Crystal & Symmetry & System & Functional & ¹¹B nuclear quadrupole coupling eQV_zz/h [MHz] & Asymmetry parameter of the electric-field-gradient (EFG) tensor & Local spin population from Voronoi analysis [electrons] & N$_{s}$↑ − N$_{s}$↓ in the atom's PAW sphere [electrons] & N$_{p}$↑ − N$_{p}$↓ in the atom's PAW sphere [electrons] \\
\hline
cubic boron nitride & F$\bar{4}$3m & substitutional Mg on the B site adjacent to the N vacancy, charge -1, spin 1/2, about Cs symmetry, nucleus: B with 3 N at 1.54 to 1.55 Å, with the most spin & hybrid DFT (HSE06) & -1.02 & 0.09 & 0.524 & 0.059 & 0.297 \\